DFT results

crystal & space group & system & functional & remark & result & lab value \\
\hline
Ga$_{2}$SbBi & I$\bar{4}$2d & - & SevenNet-l3i5 (machine-learned potential) & - & volume per atom 32 Å3/atom & - \\
Co2AuSi2 & P4/mbm & - & DFT-LDA & - & N(E) within ~0.2 eV of E$_{F}$ 0.335 states/eV per atom & - \\
wurtzite CdS & - & - & r²SCAN & - & calculated lowest direct band-gap energy E$_{dir}$ 1.619 eV & band gap 2.5 eV (wurtzite, bulk) \\
ScAsS$_{2}$ & P1 & - & HISS & - & calculated energy band gap 2.3 eV & - \\
VZn$_{2}$Al & C2/m & - & v2-sregTM & - & N(E) within ~0.4 eV of E$_{F}$ 0.368 states/eV per atom & - \\
HfTiSi2C4 & P3m1 & - & PET-MAD-S 1.6+D3(BJ) (machine-learned potential) & - & formation energy per atom -0.2 eV atom⁻¹ & - \\
ZrAuGe$_{2}$ & P4/nmm & lattice parameters set to ZrCuGe$_{2}$ values & HSE & doubtful: the k-mesh, or the interpolation on it, may be too coarse & N(E) within ~0.2 eV of E$_{F}$ 0.385 states/eV per atom & - \\
Sn7Si3 & R3m & - & GFN1-xTB (tight binding) & - & elastic modulus C$_{44}$ 17.08 GPa; Voigt-Reuss-Hill Poisson ratio ν$_{VRH}$ 0.369; Vickers hardness predicted by an empirical model 2.633 GPa; aggregate compressional wave velocity V$_{P}$ 4.082 km/s; v$_{t}$ (polycrystal) 1.857 km/s; Debye characteristic temperature from elastic data 200.5 K & - \\
CuTaO$_{3}$ & C2/m & - & MACE-MPA-0 (machine-learned potential) & - & volume per atom 15 Å3/atom & - \\
Ag$_{6}$AsPS$_{8}$ & Pm & - & HSE & - & calculated energy band gap 1.8 eV & - \\
BAl6Sb3As4 & C2/m & - & r²SCAN & - & formation energy per atom 0.1 eV atom⁻¹ & - \\
VCrIr$_{3}$Mn$_{3}$ & P$\bar{6}$m2 & uniaxial [11$\bar{2}$0] strain of +2% & GGA-PBEsol & without LO-TO splitting & highest Γ-point phonon frequency 291 cm^-1 & - \\